Task: estimate the HSE06 result for TiWB2O8 (I-4).
Answer: theoretical band gap 3.37 eV

Q: What does r²SCAN give for Ba2HfZrO6 (Fm-3m)?
A: The theoretical band gap is 3.94 eV.

Q: What does an optimally tuned hybrid with spin-orbit coupling give for CsYZnSe3 (Cmcm)?
A: The theoretical band gap is 3.71 eV.
Measurements on it find a band gap of 2.29 eV (orthorhombic, single crystal, (001) face).

Task: estimate the PBEsol result for marcasite-type NiAs2.
Answer: theoretical band gap 0.00 eV
In the lab, it shows a band gap of 0.05 eV (β, rammelsbergite, marcasite type, ceramic, approximate thermal gap from 400-500 K data, sintered sample, resistivity versus temperature).

Task: estimate the HSE06 result for BiSb3O6 (P1).
Answer: theoretical band gap 3.27 eV

Q: What does r²SCAN give for Hf6OsAl2 (P-62m)?
A: The theoretical band gap is 0.00 eV.

Task: estimate the HSE06 result for Y2Ti3O9 (Pna21).
Answer: theoretical band gap 3.91 eV

Q: What does HSE06 give for AgMgF3 (R-3c)?
A: The theoretical band gap is 4.29 eV.

Q: What does HSE06 give for Mg2Zn2Ta2O9 (P-3c1)?
A: The theoretical band gap is 4.98 eV.

Q: What does G0W0 with spin-orbit coupling give for anti-Ruddlesden–Popper Ba4As2O (I4/mmm)?
A: The theoretical band gap is 1.55 eV.

Q: What does HSE06 give for ZnTiN2 (I-42d)?
A: The theoretical band gap is 2.74 eV.

Task: estimate the r²SCAN result for CaBC5 (Amm2).
Answer: theoretical band gap 0.00 eV

Q: What does HSE06 give for MgC2O4 (P21/c)?
A: The theoretical band gap is 5.45 eV.

Task: estimate the r2SCAN+rVV10 result for GeTe (Pnma).
Answer: theoretical band gap 0.31 eV
Experimentally, GeTe (amorphous) has an optical gap of 0.7 eV (298 K, Tauc gap).

Task: estimate the DD-RSH-CAM with spin-orbit coupling result for Cs2ZnGeS4 (C2).
Answer: theoretical band gap 5.32 eV

Task: estimate the r²SCAN result for Y2BiSc3O9 (P63cm).
Answer: theoretical band gap 2.78 eV

Q: What does G0W0 with spin-orbit coupling give for SbTeCl (P3m1)?
A: The theoretical band gap is 1.47 eV.

Q: What does r²SCAN give for Ca3Ir4Si4 (I-43m)?
A: The theoretical band gap is 0.00 eV.

Q: What does HSE06 give for Cd4B6O13 (I-43m)?
A: The theoretical band gap is 4.19 eV.

Task: estimate the r²SCAN result for ScCoSi (Pnma).
Answer: theoretical band gap 0.00 eV

Q: What does HSE06 give for LiAt (Fm-3m)?
A: The theoretical band gap is 3.67 eV.

Q: What does HSE06 give for Zn2GeSe4 (P-42m)?
A: The theoretical band gap is 1.67 eV.

Task: estimate the r²SCAN result for RhPdPb4 (I422).
Answer: theoretical band gap 0.00 eV

Task: estimate the r²SCAN result for YHfNbH3 (P4/nmm).
Answer: theoretical band gap 0.00 eV